First-principles data

Formula; Space group; System; Method; Remark; Result
Al3InO6; Cm; -; mBJ; doubtful; hole mass (harmonic mean over directions) 3.687 m_e
monoclinic O5Ru2; C2/m, no. 12; (100) facet, thickness t = 7.7 Å; WC; -; density of states within about 0.2 eV of the Fermi level 0.608 states/eV per atom
NbMo3N4; P3m1; C substituting for N (site 4 of 8), 12.5% C; HSE06; -; density of states within about 0.4 eV of the Fermi level 0.302 states/eV per atom
HfZr3Bi4; Pmmn; As substituting for Bi (site 1 of 3), 1 in 16; PBEsol; -; substitution energy -1.16 eV
monoclinic NiRhScSi3; C2/m, no. 12; -; r2SCAN; -; "lattice constant a 5.518 Å; lattice constant b 5.519 Å; lattice constant c 12.02 Å"
orthorhombic Ni5Sn; Cmmm, no. 65; (100) facet, thickness t = 7.3 Å; PBEsol; -; work function 4.84 eV
triclinic Ag2Au4Pd5; P-1, no. 2; (010) facet, thickness t = 14.5 Å; HSE06; -; density of states within about 0.2 eV of the Fermi level 0.270 states/eV per atom
cubic B6Y; Pm-3m, no. 221; Ti-for-Y substitution, substitution level 1/8; TM; -; density of states within about 0.4 eV of the Fermi level 0.141 states/eV per atom
Cu2ZnSnSeTe3; Cm; (010) surface, 4.2 Å film; PBEsol; -; ionization potential 5.28 eV
tetragonal AgF2LiSr2Te2; P-4m2, no. 115; -; r2SCAN; -; volume 22.5 Å³ per atom
PdAl3; Pnma; Ge substituting for Al (9-fold site), 1 in 24; SOGGA11; doubtful: it includes the strain energy of another functional's geometry; substitution energy 0.41 eV
tetragonal SiSn; I-4m2, no. 119; Ga-for-Sn substitution (next to 4 Sn), substitution level 1/25; r2SCAN; -; "lattice constant a 4.208 Å; lattice constant c 30.32 Å; mean distance from the doped site to its 4 nearest neighbours 2.608 Å; change in volume per atom -0.863 %"